formula; space group; system; method; remark; result
NbSi2; P6_222; platinum impurity atoms dissolved, element-rich limits at μi = μi(pure element) or where a vacancy formation energy reaches zero, other compounds neglected; RPBE on r²SCAN geometries; "the same calculation in r2SCAN missed its lab check; this route is in doubt"; "equilibrium activation energy Q for diffusion via Nb vacancies in the Nb-rich limit, measured from its lowest-energy site 9.60 eV; Q (V_Nb mechanism, equilibrium, Si-rich, from the most stable site) 6.29 eV"
amorphous In-Ga-Zn oxide (In:Ga:Zn = 2:1:3); -; "O atom (bonded to 1 Ga and 2 Zn; 3.58 Å from the defect) at interstitial H (charge -1; as H on metal; nearest metals Zn at 1.5 Å, Zn at 1.8 Å, Zn at 1.9 Å, Zn at 2.9 Å and Zn at 3.4 Å)"; HSE06 on r²SCAN geometries; "such values missed their lab check; a learned potential made the glass; usually not the lowest form at this charge; includes a lasting rearrangement of the glass"; ¹⁷O NMR quadrupolar coupling parameter C_Q 4.34 MHz
hydroxylated (111) surface of MgO with a bridging OH coverage of 13.1 nm⁻²; -; "C atom (bonded to 3 H and N; C-N 1.45 Å; one of 6 alike) of intact adsorbed Hf(NMe2)4, surface coverage 1.09 nm⁻²"; PBEsol ΔSCF on r²SCAN+rVV10 geometries; not checked against measurements; core-level C 1s binding-energy shift relative to C bonded to 3 H and N in gaseous Hf(NMe2)4, a mean over 8 such atoms -1.87 eV
AlI* on Al/Rh-terminated RhAl(110) precovered with 13.8 F*/nm²; -; slab cell with a surface area of 1.01 nm²; optB88-vdW//rev-vdW-DF2; "the same calculation in rev-vdW-DF2 missed its lab check on clean surfaces; the surface itself rearranges; the layer rearranges into a lower form than its reference; an adsorbed state may be short-lived; may include a further rebuilding of the surface; the layer is metastable"; "binding energy to the surface (negative if bound) -4.03 eV; weakening of adsorption relative to the clean surface (positive if weaker) -0.99 eV"